Calculated properties

According to optB88-vdW, Br$_2$Ti [R3m, no. 160] (remark: without LO-TO splitting) has a highest phonon wavenumber at q = 0 (without LO–TO splitting) of 310 cm-1.
According to LDA, Ge$_2$In$_2$STe$_4$ [P$\bar{3}$m1, no. 164] (fixed Sn$_2$In$_2$STe$_4$ cell) (remark: without LO-TO splitting) has a highest phonon wavenumber at q = 0 (without LO–TO splitting) of 182 cm-1.
At the r²SCAN level, NbPtCu4 [F-43m] (+1.6% biaxial strain in the (110) plane) (remark: without LO-TO splitting) shows a highest phonon wavenumber at q = 0 (without LO–TO splitting) of 369 cm-1.
According to GGA-PBEsol, Rb2CaCdF6 [Fm-3m] (remark: without LO-TO splitting) has a highest phonon wavenumber at q = 0 (without LO–TO splitting) of 486 cm-1.
At the r²SCAN level, Pt$_3$Si$_3$Ti$_2$Zr [P3m1, no. 156] ((0001)-plane biaxial strain: -1%) (remark: without LO-TO splitting) shows a highest phonon wavenumber at q = 0 (without LO–TO splitting) of 334 cm-1.
At the MACE-MPA-0 (machine-learned potential) level, LaPdGe2Si [I4mm] (remark: without LO-TO splitting) shows a highest phonon wavenumber at q = 0 (without LO–TO splitting) of 302 cm-1.
At the GGA-PBEsol level, F$_6$In$_2$MnZn [Fm$\bar{3}$m, no. 225] (remark: without LO-TO splitting) shows a highest phonon wavenumber at q = 0 (without LO–TO splitting) of 455 cm-1.
According to PET-OMat-S (machine-learned potential), AuLaSn [P6$_3$mc, no. 186] (remark: without LO-TO splitting) has a highest phonon wavenumber at q = 0 (without LO–TO splitting) of 146 cm-1.
At the LDA level, L12 Ir$_3$V (remark: without LO-TO splitting) shows a highest phonon wavenumber at q = 0 (without LO–TO splitting) of 194 cm-1.
According to PET-OMat-S (machine-learned potential), As$_2$BiH$_3$Sr$_3$Zn$_3$ [R3, no. 146] (under 2.5 GPa pressure) (remark: without LO-TO splitting) has a highest phonon wavenumber at q = 0 (without LO–TO splitting) of 1216 cm-1.
At the HSE06 level, CGe$_4$Si [P3m1, no. 156] (remark: without LO-TO splitting) shows a highest phonon wavenumber at q = 0 (without LO–TO splitting) of 660 cm-1.
At the GGA-PBEsol level, YAgSSe [Cmm2] (+1.5% uniaxial strain along [010]) (remark: without LO-TO splitting) shows a highest phonon wavenumber at q = 0 (without LO–TO splitting) of 303 cm-1.